AlCuRhLa<sub>5</sub> [Amm2] / DFT (PBE) / magnetic moment 0.00 μB/atom
RbAsH2 [Pc] / r2SCAN meta-GGA / magnetic moment 0.00 μB/atom
CsPH<sub>2</sub> [Amm2] / r2SCAN+rVV10 / magnetic moment 0.00 μB/atom
calcium iron arsenide [I4/mmm] / r2SCAN meta-GGA / magnetic moment 0.00 μB/atom